We ran r2SCAN+rVV10 on rock salt GaN with Be on 25% of the cation sites and Hf on 25% of the cation sites (stress-free, one quasi-random Ga24Be12Hf12N48 cell) and found that its mean Bader charge of Ga is 1.69 e, its mean Bader charge of Hf is 2.44 e, its mean Bader charge of Be is 1.73 e and its mean Bader charge of N is -1.89 e.
We ran r2SCAN+rVV10 on zinc blende GaN with Li on 2.08% of the cation sites and Si on 4.17% of the cation sites (stress-free, one quasi-random Ga45Si2LiN48 cell) and found that its mean Bader charge of Ga is 1.65 e, its mean Bader charge of Li is 0.87 e, its mean Bader charge of Si is 3.13 e and its mean Bader charge of N is -1.70 e.